Simulation summary

Fm-3m HfN(100) on Fm-3m BaS(100) was studied in r2SCAN+rVV10 (remark: this method failed a lab check: work of separation), where its work of separation equals 0.781 J/m².

Within r2SCAN+rVV10 with HSE06 band edges, TbPO4(110) covered by NiPS3(001) (remark: 4f levels left out) is found to have a valence offset (film less substrate) of 1.95 eV and a conduction offset (film less substrate) of -2.97 eV.

Within r2SCAN+rVV10 with HSE06 band edges, Ta5Si3(110) on top of TeO3(01-12) (remark: this method failed a lab check: a barrier's change between two metals on one substrate) is found to have an electron barrier of -0.183 eV and a hole barrier of 3.33 eV.

Within r2SCAN+rVV10 with HSE06 band edges, Bi(0001) on top of SrMg2As2(0001) (remark: this method failed a lab check: a barrier's change between two metals on one substrate) is found to have an electron barrier of 1.53 eV and a hole barrier of 0.327 eV.